| Compound | Symmetry | Case | Functional | Remark | Result |
|---|---|---|---|---|---|
| Sc3Ru2 | P63/m | - | PBE | - | enthalpy of formation -0.28 eV atom⁻¹ |
| La2HgGeO6 | P4/mmm | - | LDA | doubtful: it includes the strain energy of another functional's geometry | enthalpy of formation -2.21 eV atom⁻¹ |
| MgZnCl4 | C2/m | ε_biax = +3.6% in the (100) plane | LDA | doubtful | hole effective mass (harmonic mean over directions) 1.115 m₀ |
| MnFe2Pt3Ni6 | Pmm2 | - | AM05 | - | average DOS within approximately ±0.4 eV of the Fermi level 0.842 states/eV per atom; spin polarization around the Fermi energy -34.11 %; largest local spin magnetic moment μ_spin 3.405 Bohr magnetons |